Computed values

Q: What does RPA@r2SCAN give for ZrTeH2 (space group No. 160)?
A: The formation energy is -0.64 eV/atom.

Task: estimate the TM result for MgTiIrGa (space group No. 216).
Answer: formation energy -0.58 eV/atom

Q: What does LDA give for AgAuSn4 (space group No. 123)?
A: The formation energy is -0.01 eV/atom.

Q: What does r2SCAN give for Ti2AgCu (space group No. 99)?
A: The formation energy is -0.08 eV/atom.

Q: What does vdW-DF-cx give for Pd3WS3Se2 (space group No. 8) (remark: doubtful: it includes the strain energy of another functional's geometry)?
A: The formation energy is -0.14 eV/atom.

Task: estimate the LDA result for Ru5Rh3 (space group No. 38) (remark: doubtful: it includes the strain energy of another functional's geometry).
Answer: formation energy 0.02 eV/atom

Q: What does rSCAN give for TaZr2W3C3 (space group No. 156)?
A: The formation energy is -0.40 eV/atom.

Task: estimate the HSE06 result for BaCaZnCd (space group No. 216) (remark: doubtful: it includes the strain energy of another functional's geometry).
Answer: formation energy -0.21 eV/atom

Task: estimate the HSE06 result for RuCu (space group No. 51).
Answer: formation energy 0.33 eV/atom

Q: What does BEEF-vdW give for TiW2CN2 (space group No. 156)?
A: The formation energy is -0.50 eV/atom.

Task: estimate the HSE06 result for Sr2Au (space group No. 140) (remark: doubtful: it includes the strain energy of another functional's geometry).
Answer: formation energy -0.48 eV/atom

Task: estimate the SevenNet-l3i5 (machine-learned potential) result for HfNbV2N4 (space group No. 156) (remark: doubtful: it relaxed to a cell whose proportions differ from the given one's by over 8%).
Answer: formation energy -1.15 eV/atom

Q: What does r2SCAN give for AuCu3Hg4 (space group No. 123)?
A: The formation energy is 0.18 eV/atom.

Q: What does rVV10 give for Bi2S2BrI (space group No. 25) (remark: doubtful: it relaxed to a cell whose proportions differ from the given one's by over 8%)?
A: The formation energy is -0.67 eV/atom.

Q: What does HSE06 give for Cd6S5Se (space group No. 156) (remark: doubtful: it includes the strain energy of another functional's geometry)?
A: The formation energy is -0.74 eV/atom.

Q: What does AM05 give for AgInAt4 (space group No. 82) (remark: doubtful: it includes the strain energy of another functional's geometry)?
A: The formation energy is -0.50 eV/atom.

Q: What does MS-B86bl give for MgMo2Au3 (space group No. 123)?
A: The formation energy is -0.02 eV/atom.

Task: estimate the HSE06 result for Pt4Pd4MgCd (space group No. 12).
Answer: formation energy -0.36 eV/atom

Q: What does PBEsol give for Zn2As3Br (space group C2/c)?
A: The formation energy is -0.31 eV/atom.

Q: What does LDA give for Cd5HgSe4Te2 (space group No. 156) (remark: doubtful: it includes the strain energy of another functional's geometry)?
A: The formation energy is -0.39 eV/atom.

Task: estimate the r2SCAN+SOC result for MgYCu3Ag (space group No. 160).
Answer: formation energy -0.20 eV/atom

Task: estimate the LDA result for Zr2NbRuN4 (space group No. 25) (remark: doubtful: it includes the strain energy of another functional's geometry).
Answer: formation energy -1.53 eV/atom

Task: estimate the HSE06 result for Ni6Au3Zn2Cu (space group No. 12) (remark: doubtful: the cell isn't fully relaxed).
Answer: formation energy -0.19 eV/atom

Q: What does optPBE-vdW give for Na2Mg2AsSb (space group No. 99)?
A: The formation energy is -0.61 eV/atom.